According to AM05, LaY2Cu [P4mm, tetragonal] has a density of states within about 0.2 eV of the Fermi energy of 1.521 states/eV per atom. According to WC, WSn [P6/mmm, hexagonal] (in the VSn lattice) has a density of states within about 0.2 eV of the Fermi energy of 0.521 states/eV per atom. According to LDA, Ti6Al2C [P-62m, hexagonal] (in the Ti6Ga2C lattice) has a density of states within about 0.2 eV of the Fermi energy of 0.865 states/eV per atom. At the r2SCAN+rVV10 level, Ta3NbW2Cu2 [Pmm2, orthorhombic] shows a density of states within about 0.2 eV of the Fermi energy of 0.837 states/eV per atom.